Computed values

Compound	Functional	Result
the gas-phase abstraction SiH(CH3)3 + CF3 → SiH(CH2)(CH3)2 + CHF3	ωB97M-V//ωB97X-D3(BJ)	ΔH_rxn at 298 K -21.0 kJ/mol; Gibbs free energy of the products relative to the reactants at 100 °C and 1 bar -25.8 kJ/mol; Gibbs free energy of the products relative to the reactants at 200 °C and 1 bar -26.9 kJ/mol; Gibbs free energy of the products relative to the reactants at 300 °C and 1 bar -28.0 kJ/mol; Gibbs free energy of the products relative to the reactants at 400 °C and 1 bar -29.0 kJ/mol
the gas-phase protolysis SiH2Cl2 + CH3C(O)OH → SiH2ClOC(CH3)(O) + HCl	PW6B95-D3(BJ)//ωB97X-D3(BJ)	ΔH_rxn at 298 K 3.1 kJ/mol